DFT results

mBEEF run on trigonal cadmium(II) iodide (CdI₂) in No. 164, two-dimensional (2D) nanosheet, 1 monolayer finished: hole mass (harmonic mean over directions) = 0.797 m_e
DFT-r2SCAN run on monoclinic magnesium sesquicarbide (Mg₂C₃) in No. 12, Ag(Mg), substituted fraction x = 1/24 finished: lattice constant a = 4.741 Å, lattice constant b = 4.671 Å, lattice constant c = 5.115 Å, mean distance from the doped site to its 6 nearest neighbours = 2.437 Å, change in volume per atom = 0.863 %
BEEF-vdW run on rhombohedral LuH₂Br in No. 166, two-dimensional (2D) nanosheet, 2-layer slab finished: theoretical smallest direct gap = 2.225 eV
DFT-r2SCAN run on tetragonal FeCo₄Ni₄ in No. 139, (001) slab, 6.9 Å thick film finished: mean distance to the nearest neighbour = 2.429 Å, distance between the film's outermost nuclei = 5.344 Å, shortest distance between two atoms = 2.420 Å
DFT-PBEsol run on orthorhombic La₂OS₂ in No. 36 (remark: doubtful) finished: hole mass (harmonic mean over directions) = 1.282 m_e
HISS run on orthorhombic CaHOF in No. 31 finished: theoretical smallest direct gap = 7.910 eV
r2SCAN+D3(BJ)-ATM run on Y3Sb2Se in P-3m1, (11-20) surface, 8.5 Å film finished: work function = 3.5 eV
DFT (LDA) run on rhombohedral Zr₄Cu₃AuAlGa₃ in No. 160 (remark: doubtful: it includes the strain energy of another functional's geometry) finished: formation energy = -0.4 eV per atom